vdW-DF2 run on O2 adsorbed on bare θ-TaN(0001), ending in Ta, coverage 1.12 per nm², reacted: split into 2 × O (on Ta), 1 O-O bond opened (remark: the surface is metastable, as it has a lower form) finished: shortest adsorbate–surface O–Ta distance = 2.07 Å